First-principles data

* monoclinic VTi5C6 (No. 12), +1.5% (100) biaxial strain: r2SCAN longest C–X distance (X = first-shell neighbor) 2.195 Å, ε_zz (z normal to the (100) plane) -0.745 %